Computed values

YZnSn in P63/mmc, free holes / HSE06 with spin–orbit coupling / Seebeck coefficient at 300 K and a carrier concentration of 1e+21 cm⁻³ -3 μV/K